Simulation summary

DFT (r2SCAN) run on bcc Mo Σ3 (112)[1-10] symmetric tilt grain boundary containing P solute, one impurity atom per 0.73 nm² (remark: only its sign was checked against measurements) finished: Rice-Wang embrittlement energy per solute atom, signed negative for embrittlers and positive for cohesion enhancers, solute at its lowest-energy site on either fracture surface = -2.18 eV, change in ideal work of separation per area, solute in its most stable free-surface site on either side = -0.48 J/m^2
harmonic transition-state theory on rev-vdW-DF2 run on the reaction Mo((CH3)3CNH)((CH3)3CN)(NH2)* + H* → Mo((CH3)3CN)(NH2)* + (CH3)3CNH2* on Mo/N-terminated β-Mo2N(001) (remark: this method missed its lab check on barriers; the program warned about an electronic state; the saddle is only one stage's, and another may be higher; DFT didn't follow the whole path) finished: log10(kf/s⁻¹) at 200 °C, per site at unit coverages = -9.7, log10(kf/s⁻¹) at 300 °C, per site at unit coverages = -5.6, log10(kf/s⁻¹) at 400 °C, per site at unit coverages = -2.8, log10 of the reverse reaction rate per site in s⁻¹ at unit coverages and 300 °C = -4.1